Calculations on Li3MgRh4Zn4 (space group Cm) with r2SCAN meta-GGA yield a mean nearest-neighbour (NN) distance of magnesium for a coordination number of 14 of 2.789 angstrom and a mean nearest-neighbour (NN) distance of lithium for a coordination number of 14 of 2.782 angstrom.